Calculated properties

formula & space group & method & ion-clamped dielectric constant & refr. index & linear birefringence & sub-gap reflectivity R & clamped-ion polarisability [Å³ per formula unit] \\
\hline
tetragonal CrAlPdO6 & P42nm, #102 & hybrid DFT (HSE06) & 11.0 & 3.32 & 0.244 & 0.288 & 15.8 \\
trigonal TaMn2Sr3O9 & P-3m1, #164 & hybrid DFT (HSE06) & 7.44 & 2.73 & 0.075 & 0.215 & 29.3 \\